Calculated properties

Ta₄ZnC₂P (space group P-6m2) by DFT-r2SCAN → atomic volume 14 Å^3/atom